Computed values

1. gas-phase dissociative ionization e⁻ + ZnCl(hfac) → Zn(hfac) + Cl⁺ + 2 e⁻, hfac: hexafluoroacetylacetonato: PBE0-D3(BJ)//ωB97X-D3(BJ) (remark: not checked against measurements) thermochemical threshold Eth(0 K) 17.36 eV
2. isolated Ir adatom at the A-type step (square microfacet) of Ru(0001): PBEsol total-energy difference, adatom at the base of the step minus adatom on the terrace -1.350 eV